Computed values

YAgTe2 (P-421m), interstitial H | r2SCAN, against HSE06's band edges | position of the defect's donor level below E_CBM: 0.78 eV | H_i acceptor level above the VBM: 0.69 eV | trap depth of the deepest defect level, relative to the nearest band edge: 0.69 eV